Relaxed structures from a DFT study of interstitial H in amorphous Sn-Zn oxide (Sn:Zn = 1:2)

They can include metastable forms and reference structures, such as a clean host or a free molecule. Learned potentials proposed many of the starting structures, and made any amorphous part.

A periodic cell (HO88Sn22Zn44, charge +1), relaxed in r2SCAN:
155
Lattice="12.4159 0 0 0 12.4159 0 0 0 12.4159" pbc="T T T"
Zn 4.641 5.886 0.068
O 2.009 6.174 0.122
Zn 8.863 8.567 0.226
Sn 4.952 8.892 0.159
O 2.928 9.015 0.244
Sn 2.338 4.167 0.288
O 0.796 10.714 0.484
O 9.139 4.061 0.642
O 2.821 2.256 0.742
Sn 5.174 12.06 0.676
O 3.117 11.837 0.801
O 10.475 11.635 0.85
O 0.226 7.974 1.06
O 8.845 1.397 1.33
Zn 11.539 10.047 1.323
Zn 8.561 11.887 1.304
Sn 11.243 4.039 1.384
Zn 7.445 4.864 1.415
O 4.464 7.33 1.532
Zn 11.195 0.89 1.561
O 3.958 4.52 1.584
Sn 2.223 7.602 1.569
O 0.824 3.877 1.695
O 5.435 10.268 1.684
Zn 4.828 2.798 1.798
O 9.949 8.815 1.811
Sn 1.866 10.948 2.141
O 5.132 0.973 2.229
Zn 11.224 7.29 2.158
Zn 1.632 2.106 2.302
O 10.46 5.572 2.346
O 0.492 0.591 2.468
O 6.793 3.386 2.598
O 10.813 2.579 2.777
O 2.56 9.171 2.81
Zn 8.706 2.496 2.93
O 7.064 6.113 3.141
O 8.34 11.198 3.088
O 2.013 6.344 3.184
Zn 5.158 6.764 3.226
O 0.056 10.508 3.157
Zn 2.993 4.669 3.314
Zn 6.453 10.495 3.358
Zn 9.273 9.457 3.532
Zn 3.978 0.626 3.73
O 2.836 2.769 3.777
O 2.446 11.836 3.826
O 11.629 7.275 4.066
O 4.771 4.995 4.216
Zn 10.198 5.588 4.31
Sn 6.766 4.43 4.351
O 7.474 9.094 4.351
Zn 12.242 9.1 4.443
Sn 0.494 12.227 4.412
Zn 11.671 2.827 4.485
O 8.825 4.04 4.487
O 5.524 11.837 4.493
Zn 3.138 8.772 4.554
Zn 9.211 12.025 4.56
O 8.491 1.368 4.655
Zn 7.601 7.243 4.677
O 11.927 4.696 4.925
Sn 0.789 6.302 4.92
Zn 6.607 0.959 4.982
O 11.004 12.317 5.045
O 4.629 7.552 5.074
O 0.707 1.702 5.19
O 1.399 8.212 5.288
O 10.409 9.483 5.258
O 2.291 5.105 5.649
O 3.668 0.985 5.686
O 6.716 2.894 5.694
O 9.173 6.665 5.657
Sn 2.526 2.657 5.81
O 0.604 10.957 6.032
Sn 4.305 5.586 6.126
O 6.529 5.625 6.069
O 3.589 9.876 6.149
Sn 8.803 2.759 6.153
Zn 7.838 9.728 6.219
O 10.812 2.762 6.373
Sn 4.61 11.724 6.395
Zn 10.567 7.918 6.637
O 8.88 11.308 6.647
Sn 10.996 10.965 6.674
O 4.073 3.654 6.755
O 12.067 6.487 6.801
Zn 1.65 9.51 6.802
O 6.099 0.673 6.932
Sn 5.132 8.593 6.949
O 6.088 10.402 6.869
Zn 11.254 4.608 6.989
O 7.098 8.056 7.026
Zn 12.249 1.63 7.225
Zn 5.548 2.52 7.285
O 8.881 4.395 7.462
Sn 8.053 6.32 7.452
O 1.656 2.183 7.583
O 4.321 6.829 7.689
O 11.494 9.391 7.812
Zn 7.522 12.144 7.845
O 11.33 0.058 7.93
O 8.514 1.85 8.049
O 1.761 8.077 8.069
O 3.811 11.866 8.225
O 9.588 7.328 8.254
Zn 2.71 0.91 8.594
Sn 0.489 6.594 8.619
O 12.036 4.768 8.837
O 4.676 9.094 8.846
Zn 10.057 1.047 9.009
O 6.011 3.228 9.021
Sn 7.966 3.62 9.188
O 7.434 5.647 9.316
H 4.512 2.482 9.444
O 11.821 1.941 9.487
O 2.22 6.016 9.529
Sn 3.304 7.795 9.5
Zn 0.15 9.502 9.471
Zn 4.963 10.921 9.458
O 3.549 2.379 9.599
O 6.849 11.593 9.588
Zn 2.822 4.198 9.728
Zn 9.91 8.11 9.943
Zn 0.227 0.3 9.976
O 11.995 7.598 10.137
O 2.052 9.381 10.146
O 9.706 3.709 10.363
O 2.116 0.094 10.513
Sn 11.875 3.621 10.521
O 12.039 11.035 10.455
O 9.369 0.625 10.78
Zn 6.85 0.69 10.827
O 7.437 2.589 11.028
O 1.383 3.57 11.001
Zn 7.008 6.772 10.959
O 9.336 9.713 11.015
Zn 7.491 10.356 10.991
Zn 5.73 3.617 11.135
O 4.613 7.4 11.072
O 3.978 4.368 11.348
Zn 10.374 11.359 11.309
O 8.991 7.065 11.401
O 4.578 10.655 11.408
Zn 3.197 1.456 11.451
Zn 9.567 5.345 11.605
Sn 2.342 10.72 11.568
O 5.125 1.157 11.728
Zn 0.23 6.849 11.843
Sn 9.205 2.264 11.993
O 11.553 5.14 11.952
O 6.884 8.653 11.971
O 6.515 5.275 12.195
O 11.252 2.457 12.367
O 7.127 11.781 12.41

A periodic cell (HO88Sn22Zn44, charge +1), relaxed in HSE06:
155
Lattice="12.4159 0 0 0 12.4159 0 0 0 12.4159" pbc="T T T"
O 7.127 11.775 0.01
Zn 4.604 5.891 0.057
O 2.029 6.156 0.129
Zn 8.87 8.569 0.223
Sn 4.939 8.881 0.163
Sn 2.331 4.154 0.304
O 2.925 9.021 0.274
O 0.81 10.713 0.483
O 9.132 4.078 0.632
O 2.815 2.248 0.743
Sn 5.177 12.037 0.672
O 10.465 11.658 0.835
O 3.129 11.803 0.819
O 0.253 7.949 1.059
O 8.851 1.425 1.318
Zn 11.529 10.091 1.326
Zn 8.562 11.917 1.319
Sn 11.238 4.048 1.376
Zn 7.427 4.856 1.415
Zn 11.174 0.92 1.55
O 4.456 7.324 1.528
O 3.934 4.503 1.597
Sn 2.226 7.58 1.57
O 0.81 3.869 1.679
O 5.441 10.255 1.675
Zn 4.801 2.777 1.812
O 9.964 8.825 1.805
Sn 1.883 10.884 2.133
O 5.13 0.947 2.217
Zn 11.242 7.306 2.169
Zn 1.621 2.096 2.302
O 10.485 5.578 2.34
O 0.445 0.614 2.478
O 6.789 3.388 2.615
O 10.803 2.617 2.776
O 2.571 9.138 2.817
Zn 8.709 2.509 2.938
O 0.071 10.495 3.139
O 8.353 11.204 3.097
O 7.062 6.106 3.154
O 1.996 6.342 3.179
Zn 5.163 6.747 3.215
Zn 2.984 4.671 3.338
Zn 6.472 10.489 3.349
Zn 9.278 9.458 3.529
Zn 3.998 0.537 3.713
O 2.808 2.774 3.79
O 2.416 11.83 3.784
O 11.641 7.281 4.077
O 4.778 4.992 4.22
Zn 10.207 5.596 4.308
O 7.487 9.084 4.34
Sn 6.768 4.432 4.358
Sn 0.475 12.216 4.376
Zn 11.683 2.843 4.482
O 8.817 4.051 4.498
Zn 12.247 9.111 4.462
O 5.551 11.821 4.51
Zn 3.147 8.744 4.565
Zn 9.19 12.031 4.596
O 8.496 1.384 4.674
Zn 7.57 7.236 4.709
O 11.941 4.712 4.941
Sn 0.796 6.316 4.923
Zn 6.611 0.97 5.008
O 11.003 12.29 5.029
O 4.652 7.552 5.071
O 0.702 1.677 5.177
O 1.405 8.214 5.294
O 10.411 9.486 5.263
O 2.306 5.158 5.64
O 3.679 0.937 5.655
O 6.728 2.904 5.7
O 9.167 6.665 5.663
Sn 2.543 2.587 5.795
O 0.594 10.952 5.998
Sn 4.297 5.581 6.114
O 6.524 5.616 6.07
O 3.61 9.871 6.148
Sn 8.81 2.781 6.155
Zn 7.835 9.709 6.207
O 10.813 2.775 6.37
Sn 4.628 11.709 6.401
Zn 10.569 7.92 6.645
O 8.877 11.291 6.645
O 4.06 3.636 6.708
Sn 10.998 10.966 6.666
O 12.085 6.497 6.815
Zn 1.66 9.519 6.791
O 6.094 0.672 6.941
Sn 5.127 8.576 6.946
O 6.09 10.386 6.884
Zn 11.3 4.606 6.988
O 7.08 8.035 7.008
Zn 12.256 1.594 7.177
Zn 5.559 2.541 7.284
Sn 8.055 6.319 7.45
O 8.871 4.408 7.459
O 1.67 2.13 7.55
O 4.303 6.825 7.663
O 11.5 9.41 7.808
Zn 7.492 12.088 7.839
O 11.305 0.069 7.901
O 8.523 1.887 8.043
O 1.748 8.109 8.096
O 9.557 7.359 8.248
O 3.822 11.856 8.216
Zn 2.73 0.901 8.612
Sn 0.495 6.611 8.623
O 12.059 4.78 8.848
O 4.669 9.076 8.835
Zn 10.067 1.072 9.004
O 6.02 3.258 9.016
Sn 7.979 3.623 9.175
O 7.45 5.645 9.313
H 4.507 2.509 9.443
O 11.832 1.942 9.509
O 2.221 6.042 9.52
Sn 3.288 7.816 9.505
Zn 0.148 9.519 9.484
Zn 4.962 10.903 9.458
O 3.55 2.392 9.595
O 6.843 11.583 9.599
Zn 2.806 4.216 9.757
Zn 9.906 8.114 9.943
Zn 0.24 0.321 10.041
O 12 7.599 10.132
O 2.058 9.393 10.171
O 9.711 3.715 10.351
O 12.008 11.057 10.444
O 2.131 0.084 10.532
Sn 11.874 3.627 10.519
Zn 6.864 0.69 10.843
O 9.355 0.657 10.775
O 7.441 2.609 11.016
O 1.372 3.584 11.017
Zn 7.028 6.774 10.969
O 9.319 9.716 11.019
Zn 7.472 10.348 11.01
Zn 5.753 3.695 11.084
O 4.568 7.419 11.075
Zn 10.343 11.374 11.296
O 3.967 4.352 11.363
O 8.997 7.066 11.404
O 4.573 10.631 11.413
Zn 3.223 1.461 11.451
Zn 9.583 5.347 11.595
Sn 2.362 10.719 11.585
O 5.125 1.104 11.725
Zn 0.245 6.84 11.842
O 11.557 5.136 11.944
Sn 9.199 2.289 11.984
O 6.863 8.64 11.978
O 6.493 5.295 12.198
O 11.234 2.478 12.363

A periodic cell (HO88Sn22Zn44, charge +1), relaxed in r2SCAN:
155
Lattice="12.4159 0 0 0 12.4159 0 0 0 12.4159" pbc="T T T"
O 6.771 5.677 0.042
Zn 4.871 5.771 0.016
O 2.009 6.177 0.1
Sn 2.462 4.192 0.248
Zn 8.891 8.626 0.237
Sn 4.969 8.853 0.165
O 2.952 9.025 0.309
O 0.819 10.698 0.517
O 2.598 2.235 0.595
Sn 5.162 12.053 0.646
O 9.151 4.033 0.709
O 3.119 11.833 0.796
O 10.476 11.633 0.875
O 0.25 7.956 1.105
Zn 8.558 11.882 1.313
O 8.891 1.387 1.37
Sn 11.267 4.068 1.408
Zn 11.563 10.069 1.357
O 4.466 7.28 1.535
Zn 11.147 0.905 1.598
O 4.024 4.439 1.624
Zn 7.588 5.001 1.571
Sn 2.261 7.556 1.575
O 0.855 3.954 1.674
O 5.446 10.27 1.679
Zn 5.089 2.87 1.847
O 9.965 8.846 1.839
O 5.131 1.012 2.171
Zn 1.571 2.143 2.232
Zn 11.212 7.301 2.176
Sn 1.934 10.886 2.155
O 10.408 5.592 2.359
O 0.428 0.656 2.526
O 6.881 3.431 2.658
O 10.817 2.624 2.812
O 2.581 9.12 2.851
Zn 8.745 2.511 2.972
O 8.346 11.233 3.112
O 2.055 6.318 3.214
Zn 5.165 6.714 3.219
O 0.107 10.51 3.174
Zn 3.011 4.632 3.298
O 7.078 6.143 3.285
Zn 6.454 10.52 3.357
Zn 9.28 9.483 3.554
Zn 3.962 0.732 3.703
O 2.803 2.737 3.763
O 2.472 11.883 3.799
O 11.64 7.269 4.08
O 4.784 4.92 4.273
Zn 10.197 5.591 4.331
Sn 6.803 4.442 4.442
O 7.491 9.148 4.374
Zn 12.271 9.093 4.45
Sn 0.52 12.237 4.411
Zn 11.664 2.794 4.536
O 5.49 11.878 4.464
O 8.841 4.039 4.575
Zn 3.135 8.718 4.594
Zn 9.24 12.037 4.584
O 8.502 1.372 4.701
Zn 7.585 7.311 4.788
O 11.927 4.677 4.915
Sn 0.791 6.267 4.918
Zn 6.614 0.956 4.992
O 4.635 7.503 5.105
O 11.031 12.326 5.07
O 0.711 1.688 5.3
O 1.398 8.17 5.327
O 10.444 9.499 5.276
O 3.703 1.071 5.717
O 6.69 2.873 5.729
O 2.302 5.051 5.657
O 9.187 6.657 5.696
Sn 2.5 2.707 5.785
O 0.653 10.964 6.021
Sn 8.789 2.745 6.225
Sn 4.34 5.596 6.151
O 6.522 5.586 6.166
O 3.577 9.849 6.153
Zn 7.853 9.777 6.252
O 10.808 2.761 6.419
Sn 4.596 11.716 6.359
Zn 10.597 7.93 6.627
Sn 11.06 10.982 6.693
O 8.936 11.317 6.709
O 12.063 6.457 6.801
O 6.075 10.394 6.833
O 6.1 0.634 6.933
Zn 1.609 9.462 6.851
O 3.994 3.716 6.963
Zn 11.171 4.627 7.005
O 7.104 8.047 6.965
Sn 5.131 8.6 6.966
Zn 12.294 1.717 7.31
Zn 5.493 2.448 7.301
O 8.887 4.397 7.53
Sn 8.079 6.339 7.499
O 1.717 2.393 7.647
O 4.363 6.812 7.73
O 11.661 9.383 7.77
Zn 7.569 12.214 7.874
O 11.421 0.073 7.974
O 8.521 1.822 8.09
O 1.828 7.969 8.081
O 9.591 7.428 8.249
O 3.774 11.813 8.178
Zn 2.825 0.927 8.631
Sn 0.503 6.533 8.607
Zn 2.892 3.889 8.784
O 6.042 3.291 8.902
O 11.938 4.767 8.855
O 4.675 9.074 8.86
Zn 10.088 1.067 9.032
Sn 7.923 3.67 9.276
O 2.252 5.735 9.351
O 7.477 5.719 9.371
Zn 4.947 10.912 9.449
O 11.866 1.958 9.525
Sn 3.349 7.691 9.5
Zn 0.18 9.448 9.518
O 6.838 11.59 9.573
O 3.495 2.333 9.697
Zn 0.213 0.219 9.896
Zn 9.962 8.137 9.959
O 12.043 7.549 10.133
O 2.061 9.26 10.19
O 9.655 3.739 10.421
H 1.639 4.726 10.408
O 12.025 10.975 10.474
O 2.083 12.381 10.466
Zn 5.148 2.999 10.632
Sn 11.757 3.647 10.552
O 9.393 0.64 10.801
Zn 6.893 0.676 10.821
O 1.324 3.912 10.919
O 7.394 2.577 11.027
Zn 7.118 6.863 10.981
O 9.339 9.752 11.01
Zn 7.49 10.372 10.97
O 4.608 7.374 11.083
Zn 10.385 11.376 11.338
Zn 3.075 1.365 11.415
O 4.047 4.381 11.385
O 9.12 7.136 11.426
O 4.574 10.623 11.404
O 5.069 1.089 11.63
Sn 2.344 10.656 11.569
Zn 9.477 5.376 11.737
Zn 0.195 6.844 11.894
Sn 9.156 2.276 12.022
O 11.493 5.17 11.989
O 6.902 8.711 11.95
O 11.247 2.491 12.361
O 7.129 11.812 12.414

A periodic cell (HO88Sn22Zn44, charge +1), relaxed in HSE06:
155
Lattice="12.4159 0 0 0 12.4159 0 0 0 12.4159" pbc="T T T"
O 7.12 11.817 0.014
O 6.738 5.684 0.05
O 2.032 6.16 0.11
Zn 8.895 8.624 0.233
Sn 4.957 8.853 0.167
Sn 2.456 4.176 0.256
O 2.951 9.039 0.344
O 0.835 10.695 0.521
O 2.556 2.224 0.579
Sn 5.158 12.047 0.642
O 9.153 4.053 0.692
O 3.128 11.808 0.805
O 10.463 11.656 0.864
O 0.283 7.928 1.107
Zn 8.554 11.916 1.331
O 8.897 1.418 1.357
Sn 11.265 4.082 1.397
Zn 11.555 10.12 1.368
O 4.46 7.281 1.531
Zn 11.125 0.936 1.586
O 3.996 4.412 1.637
Zn 7.576 4.996 1.56
Sn 2.269 7.533 1.577
O 0.842 3.955 1.66
O 5.448 10.27 1.669
O 9.98 8.858 1.834
Zn 5.096 2.867 1.865
Sn 1.961 10.82 2.145
O 5.122 0.999 2.163
Zn 1.557 2.14 2.231
Zn 11.235 7.322 2.19
O 10.435 5.604 2.351
O 0.368 0.699 2.556
O 6.88 3.44 2.673
O 10.803 2.671 2.809
O 2.595 9.085 2.862
Zn 8.75 2.528 2.978
O 8.356 11.244 3.125
O 2.046 6.315 3.216
Zn 5.17 6.698 3.207
O 0.129 10.499 3.16
Zn 3.005 4.627 3.316
O 7.077 6.14 3.297
Zn 6.467 10.52 3.35
Zn 9.285 9.49 3.551
Zn 3.966 0.678 3.695
O 2.785 2.736 3.78
O 2.443 11.881 3.75
O 11.657 7.273 4.094
O 4.792 4.919 4.277
Zn 10.207 5.597 4.325
O 7.503 9.145 4.369
Sn 0.508 12.227 4.383
Zn 11.678 2.807 4.527
Sn 6.806 4.45 4.451
Zn 12.281 9.104 4.472
O 5.503 11.871 4.475
O 8.833 4.052 4.587
Zn 3.145 8.69 4.607
Zn 9.225 12.044 4.627
O 8.507 1.388 4.714
Zn 7.57 7.31 4.804
O 11.938 4.691 4.936
Sn 0.8 6.274 4.924
Zn 6.619 0.965 5.005
O 4.654 7.498 5.107
O 11.035 12.3 5.065
O 0.712 1.669 5.292
O 1.408 8.163 5.338
O 10.448 9.501 5.283
O 3.7 1.033 5.702
O 6.701 2.882 5.727
O 2.313 5.078 5.653
O 9.18 6.653 5.703
Sn 2.511 2.663 5.779
O 0.647 10.951 5.99
Sn 4.333 5.594 6.141
Sn 8.794 2.762 6.225
O 6.513 5.577 6.173
O 3.598 9.847 6.151
Zn 7.848 9.766 6.251
O 10.805 2.769 6.413
Sn 4.615 11.707 6.363
Zn 10.597 7.93 6.638
Sn 11.066 10.981 6.689
O 8.938 11.309 6.709
O 12.081 6.467 6.816
Zn 1.627 9.467 6.843
O 6.074 10.379 6.843
O 6.099 0.634 6.931
O 3.984 3.706 6.935
Zn 11.207 4.624 7.001
O 7.088 8.029 6.958
Sn 5.129 8.589 6.963
Zn 12.295 1.689 7.268
Zn 5.51 2.467 7.295
O 8.87 4.397 7.529
Sn 8.076 6.333 7.495
O 1.722 2.374 7.623
O 4.335 6.817 7.705
O 11.653 9.402 7.775
Zn 7.564 12.207 7.877
O 11.417 0.074 7.96
O 8.529 1.838 8.078
O 1.811 7.993 8.112
O 9.561 7.443 8.244
O 3.789 11.809 8.167
Zn 2.838 0.915 8.637
Sn 0.507 6.539 8.614
Zn 2.865 3.877 8.759
O 4.667 9.06 8.849
O 6.057 3.282 8.905
O 11.953 4.771 8.86
Zn 10.101 1.09 9.027
Sn 7.93 3.669 9.268
O 2.249 5.747 9.341
O 7.485 5.709 9.362
Zn 4.953 10.897 9.445
O 11.878 1.959 9.538
Sn 3.336 7.703 9.495
Zn 0.183 9.452 9.529
O 6.837 11.593 9.582
O 3.485 2.336 9.69
Zn 0.216 0.222 9.927
Zn 9.948 8.14 9.956
O 12.048 7.544 10.13
O 2.069 9.26 10.217
O 9.665 3.74 10.404
H 1.642 4.729 10.413
Sn 11.764 3.648 10.546
O 12.005 10.981 10.472
O 2.09 12.364 10.473
Zn 5.138 3.004 10.616
Zn 6.9 0.68 10.838
O 9.397 0.666 10.798
O 1.321 3.926 10.92
O 7.413 2.586 11.018
Zn 7.126 6.848 10.993
O 9.32 9.753 11.015
Zn 7.472 10.371 10.989
O 4.562 7.393 11.083
Zn 10.361 11.382 11.328
Zn 3.081 1.363 11.412
O 4.038 4.358 11.408
O 9.112 7.134 11.424
O 4.569 10.613 11.407
O 5.068 1.08 11.635
Sn 2.356 10.654 11.58
Zn 9.507 5.378 11.711
Zn 0.218 6.836 11.893
Sn 9.164 2.297 12.011
O 11.504 5.165 11.975
O 6.877 8.706 11.955
O 11.237 2.514 12.354
Zn 4.84 5.782 12.412

A periodic cell (HO88Sn22Zn44, charge -1), relaxed in r2SCAN:
155
Lattice="12.4159 0 0 0 12.4159 0 0 0 12.4159" pbc="T T T"
O 7.126 11.811 0.024
O 6.645 5.721 0.105
O 2.005 6.188 0.095
Sn 4.981 8.872 0.153
Sn 2.386 4.212 0.277
Zn 8.92 8.607 0.251
O 2.944 9.041 0.273
O 0.798 10.689 0.543
O 9.181 4.06 0.672
Sn 5.156 12.055 0.673
O 2.888 2.31 0.779
O 3.116 11.836 0.836
O 10.481 11.626 0.884
O 0.23 7.962 1.095
Zn 8.566 11.885 1.341
O 8.846 1.395 1.37
Sn 11.276 4.036 1.426
O 4.417 7.332 1.44
Zn 11.548 10.041 1.383
Zn 7.593 4.875 1.487
Zn 11.212 0.892 1.562
O 4.059 4.57 1.619
Sn 2.258 7.599 1.554
O 0.866 3.878 1.697
O 5.45 10.265 1.692
Zn 4.91 2.821 1.784
O 9.96 8.814 1.87
O 5.112 0.985 2.219
Zn 11.233 7.277 2.207
Sn 1.912 10.918 2.181
Zn 1.638 2.109 2.287
O 10.483 5.551 2.415
O 0.501 0.6 2.488
O 6.842 3.368 2.626
Zn 5.266 6.15 2.596
O 10.84 2.564 2.808
O 2.607 9.151 2.837
Zn 8.747 2.473 2.991
O 1.977 6.322 3.11
O 8.309 11.176 3.113
O 7.142 6.055 3.178
O 0.092 10.489 3.177
Zn 2.987 4.669 3.357
Zn 6.414 10.49 3.4
Zn 9.229 9.41 3.587
Zn 3.936 0.739 3.79
O 2.823 2.753 3.796
O 2.463 11.857 3.854
O 11.622 7.284 4.122
O 4.835 4.97 4.193
Sn 6.82 4.399 4.401
Zn 10.227 5.562 4.411
O 7.439 9.082 4.398
Sn 0.497 12.199 4.426
Zn 11.674 2.747 4.539
O 8.866 4.017 4.546
Zn 12.261 9.116 4.506
O 5.466 11.899 4.495
Zn 3.237 8.727 4.561
Zn 9.179 12 4.592
O 8.51 1.363 4.705
Zn 7.394 7.228 4.779
O 12.035 4.651 4.859
Sn 0.824 6.317 4.882
Zn 6.621 0.97 4.993
O 10.993 12.265 5.017
O 4.677 7.587 5.24
O 0.727 1.604 5.282
O 1.458 8.204 5.26
O 10.393 9.45 5.278
O 2.407 5.182 5.486
O 6.72 2.881 5.722
O 9.129 6.675 5.675
O 3.602 1.075 5.825
Sn 2.471 2.813 5.828
O 0.556 10.864 6.001
Sn 4.368 5.659 6.103
O 6.553 5.667 6.068
Sn 8.825 2.76 6.238
O 3.564 9.92 6.16
Zn 7.832 9.7 6.273
O 10.824 2.736 6.384
Sn 4.599 11.741 6.415
Zn 10.591 7.842 6.623
O 8.863 11.293 6.642
O 4.081 3.728 6.73
Sn 10.965 10.938 6.68
O 12.169 6.419 6.788
Zn 1.686 9.489 6.788
O 6.073 10.386 6.83
O 6.11 0.66 6.917
Zn 11.926 4.336 6.972
Sn 5.132 8.6 7.012
O 7.113 8.056 7.152
Zn 12.341 1.618 7.285
Zn 5.443 2.471 7.266
O 1.192 3.21 7.307
O 8.706 4.346 7.536
Sn 8.098 6.314 7.51
O 4.334 6.802 7.771
O 11.47 9.366 7.831
O 11.242 0.059 7.905
Zn 7.576 12.242 7.863
H 1.284 0.494 8.053
O 8.507 1.793 8.092
O 1.738 8.075 8.079
O 9.65 7.309 8.285
O 3.952 11.847 8.285
Zn 2.733 0.764 8.742
Sn 0.455 6.595 8.655
O 6.025 3.228 8.906
O 4.644 9.109 8.877
O 11.947 4.83 8.963
Zn 10.06 1.07 9.063
Sn 7.902 3.643 9.291
O 7.472 5.695 9.416
O 11.811 1.934 9.491
O 2.186 5.977 9.526
Sn 3.292 7.751 9.479
Zn 0.181 9.494 9.461
Zn 5.041 10.9 9.52
Zn 0.333 0.197 9.625
O 3.373 2.315 9.591
Zn 2.643 4.084 9.604
O 6.922 11.585 9.592
Zn 9.979 8.159 9.945
O 12.009 7.626 10.175
O 2.051 9.328 10.181
O 9.688 3.701 10.421
O 12.081 11.051 10.415
Zn 5.081 2.859 10.538
Sn 11.85 3.588 10.565
O 2.112 12.41 10.628
O 9.371 0.616 10.836
Zn 6.933 0.667 10.854
Zn 7.176 6.831 11.023
O 4.591 7.431 11.041
O 9.4 9.751 11.044
Zn 7.555 10.379 11.007
O 7.402 2.577 11.051
O 1.341 3.549 11.077
O 3.951 4.305 11.296
Zn 10.469 11.398 11.331
O 9.148 7.114 11.444
O 4.61 10.639 11.448
Zn 3.014 1.443 11.492
O 5.062 1.095 11.628
Zn 9.596 5.353 11.63
Sn 2.319 10.673 11.603
Zn 0.209 6.841 11.874
Sn 9.175 2.271 12.026
O 11.561 5.128 12.01
O 6.931 8.707 11.951
Zn 4.779 5.801 12.154
O 11.238 2.439 12.413

A periodic cell (HO88Sn22Zn44, charge -1), relaxed in r2SCAN:
155
Lattice="12.4159 0 0 0 12.4159 0 0 0 12.4159" pbc="T T T"
O 7.109 11.851 0.013
O 6.66 5.755 0.119
O 1.99 6.206 0.064
Sn 4.972 8.875 0.145
Sn 2.377 4.226 0.175
Zn 8.908 8.612 0.242
O 2.938 9.054 0.288
O 0.788 10.699 0.558
O 2.856 2.324 0.731
O 9.18 4.051 0.665
Sn 5.133 12.065 0.654
O 3.097 11.841 0.832
O 10.473 11.614 0.894
O 0.225 7.966 1.099
Zn 8.55 11.883 1.33
O 8.891 1.385 1.379
Sn 11.274 4.044 1.413
O 4.41 7.337 1.438
Zn 11.545 10.038 1.397
Zn 7.596 4.87 1.484
Sn 2.256 7.591 1.546
Zn 11.178 0.889 1.591
O 0.868 3.903 1.639
O 4.051 4.572 1.599
Zn 4.866 2.817 1.712
O 5.444 10.277 1.679
O 9.95 8.81 1.864
O 5.093 1.003 2.196
Zn 1.617 2.135 2.242
Zn 11.225 7.276 2.204
Sn 1.917 10.91 2.188
O 10.476 5.551 2.414
O 0.472 0.644 2.525
O 6.864 3.362 2.618
Zn 5.262 6.123 2.564
O 10.841 2.59 2.814
O 2.596 9.142 2.841
Zn 8.75 2.484 2.988
O 1.976 6.318 3.109
O 8.306 11.181 3.11
O 7.132 6.052 3.175
O 0.097 10.508 3.188
Zn 2.978 4.656 3.318
Zn 6.41 10.49 3.385
Zn 9.221 9.409 3.579
Zn 3.929 0.771 3.779
O 2.791 2.751 3.789
O 2.461 11.878 3.851
O 11.623 7.283 4.118
O 4.826 4.951 4.184
Sn 6.818 4.393 4.39
Zn 10.223 5.565 4.408
O 7.434 9.083 4.389
Sn 0.507 12.224 4.442
Zn 11.671 2.746 4.545
Zn 12.266 9.117 4.499
O 5.461 11.906 4.47
O 8.87 4.022 4.559
Zn 3.241 8.71 4.553
Zn 9.193 12 4.583
O 8.524 1.364 4.701
Zn 7.377 7.227 4.772
O 12.038 4.646 4.875
Sn 0.823 6.316 4.879
Zn 6.633 0.964 4.971
O 11.003 12.29 5.029
O 4.682 7.58 5.231
O 1.459 8.199 5.26
O 10.397 9.459 5.264
O 0.733 1.634 5.354
O 2.399 5.165 5.484
O 6.72 2.873 5.707
O 9.12 6.679 5.67
O 3.615 1.094 5.823
Sn 2.475 2.831 5.83
O 0.56 10.873 6.006
Sn 4.37 5.654 6.087
O 6.549 5.658 6.061
O 3.566 9.917 6.138
Sn 8.825 2.758 6.239
Zn 7.827 9.697 6.265
O 10.833 2.74 6.401
Sn 4.605 11.736 6.389
Zn 10.575 7.847 6.615
O 8.862 11.289 6.633
O 4.08 3.734 6.744
Sn 10.965 10.938 6.677
O 12.154 6.428 6.78
Zn 1.696 9.495 6.78
O 6.07 10.377 6.82
O 6.119 0.645 6.892
Zn 11.896 4.354 6.978
Sn 5.124 8.595 7.008
O 7.105 8.05 7.145
Zn 5.437 2.45 7.232
Zn 12.337 1.638 7.328
O 1.265 3.269 7.403
O 8.698 4.34 7.539
Sn 8.088 6.307 7.505
O 4.324 6.795 7.755
O 11.454 9.362 7.828
O 11.239 0.041 7.922
Zn 7.577 12.239 7.858
H 1.264 0.483 8.031
O 8.508 1.784 8.083
O 1.721 8.09 8.078
O 9.638 7.303 8.282
O 3.958 11.82 8.259
Sn 0.431 6.609 8.648
Zn 2.717 0.702 8.718
O 6.032 3.168 8.886
O 4.62 9.09 8.87
O 11.926 4.831 8.95
Zn 10.048 1.057 9.061
Zn 2.326 3.926 9.23
Sn 7.891 3.633 9.293
O 7.446 5.684 9.41
Zn 0.189 9.485 9.446
O 11.809 1.944 9.461
O 3.311 2.295 9.53
O 2.159 5.926 9.455
Sn 3.28 7.708 9.469
Zn 5.035 10.875 9.511
Zn 0.304 0.186 9.629
O 6.904 11.603 9.588
Zn 9.964 8.17 9.935
O 11.987 7.631 10.171
O 2.043 9.292 10.2
Zn 4.965 2.926 10.442
O 9.678 3.706 10.415
O 12.099 11.027 10.432
Sn 11.811 3.592 10.562
O 2.098 12.393 10.607
O 9.41 0.606 10.839
Zn 6.848 0.704 10.826
O 7.416 2.569 11.049
O 1.32 3.554 10.985
Zn 7.166 6.844 11.011
O 4.584 7.427 11.036
O 9.389 9.76 11.039
Zn 7.553 10.414 11.011
O 3.959 4.323 11.292
Zn 10.482 11.387 11.343
Zn 2.99 1.445 11.45
O 9.135 7.12 11.431
O 4.595 10.642 11.439
O 5.02 1.115 11.611
Zn 9.573 5.358 11.633
Sn 2.292 10.663 11.601
Zn 0.191 6.856 11.869
O 6.921 8.726 11.938
Sn 9.175 2.254 12.021
O 11.544 5.141 12
Zn 4.8 5.791 12.141
O 11.239 2.447 12.399
